Calculated properties

Calculations on MnN [P63mc] (-1% biaxial strain in the (0001) plane) with PBEsol yield a calculated band gap of 0.0 eV.

With MACE-MPA-0 (machine-learned potential), we obtain for Ga2Al2SbPAs2 [Aem2] (-1.5% biaxial strain in the (010) plane) an energy relative to the unstrained cell of 4.711 meV/atom and a mean in-plane stress, positive in tension of -2.117 GPa.

With PET-OMat-S (machine-learned potential), we obtain for ordered PdGe₀.₅Si₀.₅ [#11] an energy of formation of -0.5 eV per atom.

With PBEsol, we obtain for ZrWN₂ [#174] (-2% biaxial strain in the (0001) plane) a volume of 11 Å³ per atom.